Calculated properties

| crystal | space group | system | functional | remark | result |
|---|---|---|---|---|---|
| Ba2 Hg1 S3 | Pnma | - | HISS | - | calculated VBM–CBM gap 2.71 eV |
| Cu2 Hg1 O3 | C2/m | - | MACE-MPA-0 (machine-learned potential) | without LO-TO splitting | top zone-centre optical mode 424 cm-1 |
| Co1 Pt1 Sn1 U2 | Pmc2₁ | - | GGA-PBEsol | - | net spin moment 0.49 μB per atom |
| Ag1 As1 C2 Mn4 | P6̄m2 | - | vdW-DF-cx | - | net spin moment 1.01 μB per atom |
| Hf8NiCo3 | P4/mmm | - | PET-OMat-S (machine-learned potential) | - | atomic volume 17.8 Å³/atom |
| orthorhombic MgSiN2 | Pna21 | +0.8% uniaxial strain along [001] | TASK | - | directionally averaged hole effective mass (harmonic mean) 1.438 m_e |
| Ga2TeSe | Ima2 | - | vdW-DF-cx | doubtful: it includes the strain energy of another functional's geometry | E_f -0.37 eV per atom |
| Cl3 Cs1 Ta1 | P6₃/mmc | - | r2SCAN meta-GGA | - | unit-cell parameter a 7.785 Å; unit-cell edge length c 5.275 Å; density 5.040 g/cm³; average distance from each atom to its closest neighbor 2.762 Å |
| Ag4 Sc5 Zn1 | P4/mmm | - | optB86b-vdW | - | atomic volume 19.4 Å³/atom |
| C2 Fe4 Se1 Sn1 | P6̄m2 | - | rMS-RPBEl | - | atomic volume 11.7 Å³/atom |
| Cd2 Mg1 Te3 | P3m1 | - | HSE06@PBE | - | calculated VBM–CBM gap 1.86 eV |
| LaPtAu2 | C2/c | +0.8% uniaxial strain along [100] | r2SCAN meta-GGA | - | DOS within ~0.2 eV of EF 0.366 states/eV per atom; strain-induced change in total energy 0.264 meV atom⁻¹; uniaxial stress σ (positive in tension) 0.530 GPa |